Calculations on rhombohedral Sc2SiI2 in R-3m with r2SCAN meta-GGA yield an electron-phonon coupling λ with 0.1 electrons per atom in r2SCAN of 0.12, a logarithmic mean energy of the phonons that couple with 0.1 electrons per atom in r2SCAN of 21.3 meV, a superconducting temperature by anisotropic theory with 0.1 electrons per atom in r2SCAN of 0.0 K and a superconducting temperature with 0.1 electrons per atom in r2SCAN of 0.0 K.
With r²SCAN+rVV10, we obtain for Zn3ZrSb8O17 in P1 a net moment of 0.00 μB/atom.
With r2SCAN meta-GGA, we obtain for orthorhombic SrNiIn4 in Cmcm a shear modulus of 30 GPa and a Young's modulus of 77 GPa.
Calculations on rhombohedral RbTe2O6 in R-3m (gap: HSE06, wavelength: 589, thickness: 500) with r²SCAN with independent particles and HSE06's gap yield a spread of the onset of absorption between polarisations of 0.52 eV, an absorption coefficient at 589 nm of 9.83 per μm, a limiting solar efficiency of a film 500 nm thick of 28.1 % and an electronic permittivity by independent particles of 4.99.
With Meep, on r²SCAN with the gap of HSE06, we obtain for tetragonal Pt2OS in P-4m2 (gap: HSE06, wavelength: 218, period: 100, width: 30, height: 150) a wire-grid extinction ratio at 218 nm of 28.8 dB and a wire-grid transmittance at 218 nm of 37 %.
Calculations on Li2Pd5In2 in P4/mmm with r2SCAN meta-GGA yield a volume of 15.5 Å³/atom.
With HSE06 hybrid DFT, we obtain for rhombohedral MgHgO2 in R-3m a theoretical band gap of 3.14 eV.
With AMSET without the carriers' screening of phonons (r²SCAN's bands fitted to HSE06's, with spin-orbit coupling), we obtain for rhombohedral Ge4SiTe5 in R3m (temperature: 600, bands: hse06, carriers: electrons, doping: 19) a share of polar phonons in the pure crystal's scattering of electrons at 600 K of 73 %, a rate at which polar phonons scatter electrons in the pure crystal at 600 K of 24.5 per ps, a conductivity with 10¹⁹ electrons per cm³ at 600 K by AMSET of 406 S/cm and a Seebeck coefficient with 10¹⁹ electrons per cm³ at 600 K by AMSET of -304 μV/K.
Calculations on orthorhombic Mg2TaN3 in Cmc21 with r2SCAN meta-GGA yield an electronic permittivity of 4.89, a lowest optical vibration at Γ of 136 cm⁻¹ and a highest vibration at Γ, with the longitudinal shift of 873 cm⁻¹.
Calculations on tetragonal BeB2S4 in I-4 with r2SCAN meta-GGA yield an energy of formation of -0.67 eV/atom.
With r2SCAN meta-GGA, we obtain for V3S in I-42m a bulk modulus of 213 GPa.
Calculations on trigonal Ta2V4O9 in P-3c1 (temperature: 300) with Boltzmann equation in the hybrid HSE06 yield a mean width of the phonons, as a share of their frequency, at 300 K by the Boltzmann equation in HSE06 of 1.58 % and a share of the lattice thermal conductivity that is tunnelling between modes at 300 K by the Boltzmann equation in HSE06 of 3.33 %.
Calculations on rhombohedral AgTe3(11-26) surface in R-3m with r²SCAN+rVV10 yield a surface energy of 0.30 J/m2.
With r²SCANh, we obtain for tetragonal La2GeP2O2 in P-4m2 an electronic permittivity of 8.34, a lowest optical vibration at Γ of 76 cm⁻¹ and a highest vibration at Γ, with the longitudinal shift of 575 cm⁻¹.
With r2SCAN meta-GGA, we obtain for Zr3TaN4 in R-3m a bulk modulus of 283 GPa.
With r²SCAN+rVV10, we obtain for orthorhombic Ag2PdO2 in Immm (temperature: 300) a lattice thermal conductivity in its best direction at 300 K by the Boltzmann equation in r2SCAN of 8.78 W/(m K), a mean lattice thermal conductivity with one isotope of each element at 300 K by the Boltzmann equation in r2SCAN of 4.75 W/(m K), a share of the heat-carrying phonons' scattering that is by four-phonon collisions at 300 K by the Boltzmann equation in r2SCAN of 21.8 %, a free path beyond which half of the heat is carried at 300 K by the Boltzmann equation in r2SCAN of 6.0 nm, a lattice thermal conductivity along a at 300 K by the Boltzmann equation in r2SCAN of 8.78 W/(m K) and a lattice thermal conductivity along b at 300 K by the Boltzmann equation in r2SCAN of 4.43 W/(m K).